{"compound": "T-phase (P42/nmc) HfO2 (101) film with 5 layers of metal ions and vacuum on both sides", "system": "indexed on a 3.6 × 3.6 × 5.2 Å cell, 2×1 cell, bare", "method": "r2SCAN+rVV10", "remark": "the same calculation in HSE06 missed its lab check; the k-mesh can miss a band edge", "E_vac − E_VBM(bulk) averaged over both surfaces [eV]": 7.67}
{"compound": "C2/m β-Ga2O3 as a free-standing (001) film of 6 cation layers", "system": "indexed on a 12.2 × 3.0 × 5.8 Å cell, 2×1 cell, with 2 HF taken up on each face per 37 Å² cell", "method": "r2SCAN+rVV10", "remark": "not checked against measurements; sensitive to the arrangement of H; the k-mesh can miss a band edge", "average ionization potential of the two surfaces [eV]": 8.59, "electron affinity averaged over both surfaces [eV]": 5.32, "computed E_gap (counting any surface states) [eV]": 3.3}
{"compound": "substrate-free SnO2 film (tetragonal rutile, P42/mnm) with (001) orientation and 11 layers of cations", "system": "bare", "method": "one-shot HSE06 on r2SCAN+rVV10 orbitals and geometries", "remark": "not checked against measurements; the k-mesh can miss a band edge", "average ionization potential of the two surfaces [eV]": 7.52}
{"compound": "T-phase (P42/nmc) ZrO2 (101) film with 6 layers of metal ions and vacuum on both sides", "system": "indexed on a 3.6 × 3.6 × 5.2 Å cell, bare, doped with 2 Al for Zr and 1 O vacancy per 45 Å² cell, dopants in the second cation layer", "method": "one-shot HSE06 on r2SCAN+rVV10 orbitals and geometries", "remark": "not checked against measurements; the k-mesh can miss a band edge", "ionisation potential of the dopant-side surface [eV]": 7.12, "far-side ionization potential (IP) [eV]": 7.89, "dopant-side electron affinity [eV]": 2.34, "electron affinity of the far surface [eV]": 3.11, "computed E_gap (counting any surface states) [eV]": 4.8}
{"compound": "m-Hf0.5Zr0.5O2 (001) slab in vacuum (P21/c, 6 cation layers)", "system": "Hf and Zr in alternate planes, at -1.5% biaxial strain, bare", "method": "one-shot HSE06 on r2SCAN+rVV10 orbitals and geometries", "remark": "not checked against measurements; the k-mesh can miss a band edge", "ionisation energy on the higher-vacuum-level side [eV]": 8.25, "ionisation energy on the lower-vacuum-level side [eV]": 8.13, "χ (face with higher E_vac) [eV]": 3.12, "electron affinity χ at the face with the lower vacuum level [eV]": 3.00, "computed E_gap (counting any surface states) [eV]": 5.1}
{"compound": "unsupported (111) nanosheet comprising 5 cationic layers of orthorhombic Pbcn-ZrO2", "system": "indexed on a 5.0 × 5.6 × 5.2 Å cell, with 2 × (O replaced by 2 F) on each face per 48 Å² cell", "method": "one-shot HSE06 on r2SCAN+rVV10 orbitals and geometries", "remark": "not checked against measurements; the Pbcn crystal isn't quite a minimum; the k-mesh can miss a band edge", "average ionization potential of the two surfaces [eV]": 9.72, "electron affinity averaged over both surfaces [eV]": 3.48, "computed E_gap (counting any surface states) [eV]": 6.2}
{"compound": "substrate-free cubic CeO2 film (Fm-3m fluorite phase, (100) orientation, 6 cation layers)", "system": "with 2 H2O taken up on each face per 29 Å² cell", "method": "r2SCAN+rVV10", "remark": "not checked against measurements; sensitive to the arrangement of H; the k-mesh can miss a band edge", "average ionization potential of the two surfaces [eV]": 6.30, "electron affinity averaged over both surfaces [eV]": 4.09, "computed E_gap (counting any surface states) [eV]": 2.2}
{"compound": "a free-standing (10-10) film of 2 cation layers cut from wurtzite (P63mc) AlN", "system": "bare", "method": "HSE06 on r2SCAN+rVV10 geometries", "remark": "not checked against measurements; it may have no barrier to the lower form; only metastable; the k-mesh can miss a band edge", "average ionization potential of the two surfaces [eV]": 6.40, "electron affinity averaged over both surfaces [eV]": 2.62, "computed E_gap (counting any surface states) [eV]": 3.8}
{"compound": "m-HfO2 (-111) slab in vacuum (P21/c, 6 cation layers)", "system": "bare, doped with 1 Be for Hf and 1 O vacancy per 44 Å² cell, dopants in the middle layers", "method": "one-shot HSE06 on r2SCAN+rVV10 orbitals and geometries", "remark": "not checked against measurements; the k-mesh can miss a band edge", "ionisation energy on the higher-vacuum-level side [eV]": 7.55, "ionisation energy on the lower-vacuum-level side [eV]": 7.16, "χ (face with higher E_vac) [eV]": 2.90, "electron affinity χ at the face with the lower vacuum level [eV]": 2.51, "computed E_gap (counting any surface states) [eV]": 4.7}
{"compound": "free-standing wz-ZnO(0001) (bulk space group P6_3mc, thickness of 2 cation layers)", "system": "2×2 cell, with 2 × (OH⁻ added on the positive face and H⁺ added on the negative face) per 36 Å² cell", "method": "HSE06 on r2SCAN+rVV10 geometries", "remark": "not checked against measurements; sensitive to the arrangement of H; the k-mesh can miss a band edge", "ionisation energy EI on the P+ side [eV]": 4.87, "ionization energy (IE) at the face with negative polarization charge [eV]": 5.96, "electron affinity (EA) on the face with positive polarisation charge [eV]": 1.85, "electron affinity (negative polarization face) [eV]": 2.93, "computed E_gap (counting any surface states) [eV]": 3.0}
{"compound": "a free-standing (101) film of 4 cation layers cut from anatase (I41/amd) TiO2", "system": "2×1 cell, with 2 H2O taken up on each face per 39 Å² cell", "method": "r2SCAN+rVV10", "remark": "the same calculation in HSE06 missed its lab check; sensitive to the arrangement of H; the k-mesh can miss a band edge", "E_vac − E_VBM(bulk) averaged over both surfaces [eV]": 6.64}
{"compound": "m-HfO2 (001) slab in vacuum (P21/c, 6 cation layers)", "system": "2×1 cell, bare, doped with 2 Y for Hf and 1 O vacancy per 53 Å² cell, dopants in the second cation layer", "method": "one-shot HSE06 on r2SCAN+rVV10 orbitals and geometries", "remark": "not checked against measurements; includes a move of the O vacancy to the surface; the k-mesh can miss a band edge", "ionisation potential of the dopant-side surface [eV]": 7.06, "far-side ionization potential (IP) [eV]": 8.18, "dopant-side electron affinity [eV]": 2.48, "electron affinity of the far surface [eV]": 3.61, "computed E_gap (counting any surface states) [eV]": 4.6}